First-principles data

cubic NiAl (space group #221), [1-10] step on the (110) surface, 1 ML high, unreconstructed
functional: RPBE on rescaled PBEsol geometries
remark: not checked against measurements; not resolved from the numerical error
A in the step energy per length β(w) = β<sub>0</sub> + A/w² (w = terrace width): 339 meV Å

cubic Al (space group #225), non-close-packed step running along [11-2] on the (111) surface, 1 ML high, unreconstructed
functional: r2SCAN+rVV10 on rescaled PBEsol geometries
remark: not checked against measurements; not resolved from the numerical error
A in the step energy per length β(w) = β<sub>0</sub> + A/w² (w = terrace width): 57 meV Å